First-principles data

formula; case; method; remark; result
the aqueous cleavage of the Ge-Ge bond of GeH2(GeH3)-GeH3 (a cluster model of germanium) by OH⁻; 2 further explicit waters, etchant at 1 mol/L, direct path with no adduct; PBE0-D3(BJ)/SMD//B3LYP-D4; this method missed its lab check; "complexation free energy at 25 °C (reactant complex minus separated reactants) 27.4 kJ mol⁻¹; G(intermediate) − G(separated reactants) at 25 °C (bond broken, new group on the center) 73.8 kJ mol⁻¹; G_rel of the 2nd TS (H transfer, 25 °C, reference: reactants at infinite separation) 94.1 kJ mol⁻¹; G_rel of the product complex (25 °C, reference: infinitely separated reactants) 47.7 kJ mol⁻¹"
the aqueous cleavage of the Si-O bond of SiF-O at a corner of the cube Si8O12, whose other corners bear H (a cluster model of SiO2) by water (helped by H3PO4); 3 further explicit waters, etchant at 1 mol/L, associative path; ωB97M-V/SMD//B3LYP-D4; this method missed its lab check; "complexation free energy at 25 °C (reactant complex minus separated reactants) 22.2 kJ mol⁻¹; relative Gibbs energy of TS1 (Si-O bond forming and H transfer, 25 °C, separated reactants taken as zero) 75.1 kJ mol⁻¹; free energy ΔG of the reaction intermediate referenced to infinitely separated reactants (adduct, 25 °C) 68.3 kJ mol⁻¹; G_rel of the second TS (Si–O bond rupture with 2 H transfers, 25 °C, isolated reactants = 0) 76.7 kJ mol⁻¹; G_rel of the product complex (25 °C, reference: infinitely separated reactants) 24.3 kJ mol⁻¹"
reaction of H3PO4 with Si(OH)3–OSi(OH)3 (model compound for SiO2) that cleaves the Si–O linkage in aqueous solution; 1 extra explicit H2O, etchant concentration 1 mol/L, stepwise via adduct; ωB97M-V/C-PCM//B3LYP-D4; this method missed its lab check; "complexation free energy at 25 °C (reactant complex minus separated reactants) -10.5 kJ mol⁻¹; relative Gibbs energy of TS1 (Si-O bond forming and H transfer, 25 °C, separated reactants taken as zero) 70.2 kJ mol⁻¹; ΔG for forming the first intermediate, an adduct, from the separate reactants at 25 °C 28.8 kJ mol⁻¹; Gibbs energy ΔG at 25 °C of transition state 2 (2 hydrogen transfers) referenced to infinitely separated reactants 69.8 kJ mol⁻¹; G_rel of intermediate 2 (adduct, 25 °C, reference: reactants at infinite separation) 52.4 kJ mol⁻¹; Gibbs free energy change from the isolated reactants to transition state 3 (silicon–oxygen bond scission) at 25 °C 60.1 kJ mol⁻¹"
aqueous cleavage of the Si-Si bond of Si(OH)-Si at a corner of a ten-atom silicon cage capped with H, as on a (111) face (a cluster model of silicon), by HF2⁻ with NH4⁺; associative reaction path, 1 M etchant as a preformed complex, 3 added explicit waters; r²SCAN-D4/SMD//B3LYP-D4; this method missed its lab check; "complexation free energy at 25 °C (reactant complex minus separated reactants) 13.5 kJ mol⁻¹; free energy of the Si–F bond-forming transition state TS1 relative to the isolated reactants at 25 °C 51.8 kJ mol⁻¹; ΔG for forming the first intermediate, an adduct, from the separate reactants at 25 °C 43.2 kJ mol⁻¹; relative free energy of the bond-cleaved second intermediate bearing a new group on its center (25 °C, sum of isolated reactants set to zero) 58.7 kJ mol⁻¹; free energy of the third transition state (2 hydrogen transfers) relative to the isolated reactants at 25 °C 63.5 kJ mol⁻¹; G_rel of the product complex (25 °C, reference: infinitely separated reactants) -52.8 kJ mol⁻¹"
H2F3⁻-mediated Si–O bond scission in [Si(OH)3–OB(OH)3]⁻ (borosilicate glass cluster model) in water; 3 added explicit waters, c(etchant) = 1 mol/L, along the associative path; ωB97M-V/SMD//B3LYP-D4; "this method missed its lab check; continuum solvation is poor at so high a charge"; "complexation free energy at 25 °C (reactant complex minus separated reactants) -3.7 kJ mol⁻¹; free energy of the Si–F bond-forming transition state TS1 relative to the isolated reactants at 25 °C 38.9 kJ mol⁻¹; ΔG for forming the first intermediate, an adduct, from the separate reactants at 25 °C 31.2 kJ mol⁻¹; G_rel of the 2nd TS (H transfer, 25 °C, reference: reactants at infinite separation) 36.7 kJ mol⁻¹; G_rel of intermediate 2 (adduct, 25 °C, reference: reactants at infinite separation) 14.8 kJ mol⁻¹; Gibbs free energy change from the isolated reactants to transition state 3 (silicon–oxygen bond scission) at 25 °C 17.7 kJ mol⁻¹"
the aqueous cleavage of the Si-O bond of Si(OH)3-OC(O)CH3 (a cluster model of deposited SiO2) by acid hydrolysis with H3O⁺; 3 further explicit waters, etchant at 1 mol/L, associative path; PBE0-D3(BJ)/SMD//B3LYP-D4; "this method missed its lab check; probably too high, as the hydronium must stay beside the bond"; "complexation free energy at 25 °C (reactant complex minus separated reactants) 20.9 kJ mol⁻¹; free energy of the Si–O bond-forming transition state TS1 relative to the isolated reactants at 25 °C 60.3 kJ mol⁻¹; free energy ΔG of the reaction intermediate referenced to infinitely separated reactants (adduct, 25 °C) 46.2 kJ mol⁻¹; Gibbs free energy of TS2 (Si–O bond cleavage with H transfer) relative to the separated reactants at 25 °C 49.4 kJ mol⁻¹; G_rel of the product complex (25 °C, reference: infinitely separated reactants) 11.5 kJ mol⁻¹"
oxidation of the Ga–P bond in the GaP cluster model Ga(OH)2(H2O)-PH2 by HO2⁻ in water; stepwise oxidative pathway, 1 M etchant, 3 added explicit waters; PBE0-D3(BJ)/SMD//B3LYP-D4; "this method missed its lab check; includes the metal's uptake of water; the metal may hold too few waters"; "complexation free energy at 25 °C (reactant complex minus separated reactants) -56.6 kJ mol⁻¹; G(TS1) − G(separated reactants), P-O forms, O-O breaks, 2 H transfers, 25 °C 38.0 kJ mol⁻¹; Gibbs energy of the intermediate relative to the separated reactants (with the bond whole and no new group other than water on the metal after the oxidant has split, 25 °C) -376.4 kJ/mol; G_rel of the second TS (Ga–P bond rupture with 2 H transfers, 25 °C, isolated reactants = 0) -326.0 kJ mol⁻¹"
Si-O bond breaking by HF2⁻(aq) in SiO2 modeled as a Si(OH)2F-OSi(OH)3 cluster; 3 added explicit waters, c(etchant) = 1 mol/L, along the associative path; DLPNO-CCSD(T)/CBS//B3LYP-D4 plus ωB97M-V/SMD solvation; this method missed its lab check; complexation free energy at 25 °C (reactant complex minus separated reactants) -2.8 kJ mol⁻¹
the aqueous cleavage of the Si-H bond of SiH(SiH3)2-H (a cluster model of silicon) by F⁻; 6 further explicit waters, etchant at 1 mol/L, associative path; r²SCAN-D4/SMD//B3LYP-D4; this method missed its lab check; "complexation free energy at 25 °C (reactant complex minus separated reactants) 24.2 kJ mol⁻¹; free energy of the Si–F bond-forming transition state TS1 relative to the isolated reactants at 25 °C 59.2 kJ mol⁻¹; free energy ΔG of the reaction intermediate referenced to infinitely separated reactants (adduct, 25 °C) 55.1 kJ mol⁻¹; ΔG‡ of TS2 (Si–H scission with H transfer, 25 °C) measured from the separated reactants 94.9 kJ mol⁻¹; G_rel of the product complex (25 °C, reference: infinitely separated reactants) -8.5 kJ mol⁻¹"
Si-O bond breaking by NH2O⁻(aq) in SiO2 modeled as a Si(OSiH3)3-OH cluster; 3 added explicit waters, c(etchant) = 1 mol/L, along the associative path; PBE0-D3(BJ)/SMD//B3LYP-D4; this method missed its lab check; "complexation free energy at 25 °C (reactant complex minus separated reactants) -29.8 kJ mol⁻¹; relative Gibbs energy of TS1 (Si-O bond forming and H transfer, 25 °C, separated reactants taken as zero) 19.5 kJ mol⁻¹; free energy ΔG of the reaction intermediate referenced to infinitely separated reactants (adduct, 25 °C) 0.8 kJ mol⁻¹; free energy of the second transition state (Si–O bond breaking) relative to the isolated reactants at 25 °C 68.9 kJ mol⁻¹; G_rel of the product complex (25 °C, reference: infinitely separated reactants) 40.4 kJ mol⁻¹"
aqueous cleavage of the In-O bond of In(OH)2(H2O)-OSn(OH)3 (a cluster model of an oxide of In, Ga, Zn or Sn, such as IGZO or ITO) by water; hydrolysis in pure H₂O, 3 explicit waters in addition to the reactants; ωB97M-V/SMD//B3LYP-D4; "this method missed its lab check; includes the metal's uptake of water; the metal may hold too few waters; forms with a further bridge, which can be much lower, were left out"; "complexation free energy at 25 °C (reactant complex minus separated reactants) -98.2 kJ mol⁻¹; ΔG_TS relative to the free reactants for In–O bond scission at 25 °C -49.9 kJ mol⁻¹; G_rel of the product complex (25 °C, reference: infinitely separated reactants) -70.0 kJ mol⁻¹"
reaction of H3PO4 with TaO(OH)2–OTaO(OH)2 (model compound for Ta2O5) that cleaves the Ta–O linkage in aqueous solution; no extra explicit H2O, [etchant] = 1 M, pathway where the new group coordinates to the metal first; ωB97M-V/C-PCM//B3LYP-D4; "this method missed its lab check; includes the metal's uptake of water; the metal may hold too few waters; forms with a further bridge, which can be much lower, were left out"; "complexation free energy at 25 °C (reactant complex minus separated reactants) -13.5 kJ mol⁻¹; free energy of the Ta–O bond-forming transition state TS1 relative to the isolated reactants at 25 °C -16.6 kJ mol⁻¹; relative Gibbs energy of intermediate 1 (bond intact, new group other than H2O on the metal center, 25 °C, separated reactants = 0) -62.8 kJ mol⁻¹; free energy of the second transition state (formation of the Ta–O bond) relative to the isolated reactants at 25 °C -61.6 kJ mol⁻¹; ΔG of the second intermediate vs. separated reactants (bond intact, new ligand other than H2O on the metal, 25 °C) -91.8 kJ mol⁻¹; Gibbs free energy change from the isolated reactants to transition state 3 (tantalum–oxygen bond scission) at 25 °C -15.2 kJ mol⁻¹"